Calculated properties

With DFT (PBEsol), we obtain for arsenic-site phosphorus (PAs) in As1 Bi1 Si1 Zn1 (space group No. 160) (1 out of 7) a lattice parameter along the a axis of 4.149 Å, a lattice constant c of 20.45 Å, an average bond length at the dopant site (4 nearest neighbors) of 2.316 Å and a volume change per atom of -0.825 %.
With DFT (PBEsol), we obtain for Sc2InGaAl2N6 (space group C2) an average distance between In and its 6 nearest neighbours of 2.255 Å and an average distance between Ga and its 6 nearest neighbours of 2.162 Å.